Simulation summary

When a (110) slab of Nb$_3$Mo$_4$ (space group C2/m) (13.1 Å film) is calculated with PET-MAD-S 1.6 (machine-learned potential), the surface energy per unit area is 2.74 J/m^2.
When the (110) surface of TaTiRu2 (space group P4/mmm) (4.4 Å film) is calculated with PET-OMAD-S (machine-learned potential), the surface energy per unit area is 2.26 J/m^2.